Computed values

| Compound | Symmetry | Case | Theory | Remark | Result |
|---|---|---|---|---|---|
| vacancy-ordered double perovskite potassium hexabromoplatinate(IV) | - | +1.5% isotropic strain within the (001) plane | DFT (LDA) | doubtful | static εr 10.5 |
| Pb2CdSeTe2 | I4mm | - | DFT-PBE | doubtful | average DOS within approximately ±0.2 eV of the Fermi level 0.070 states/eV per atom |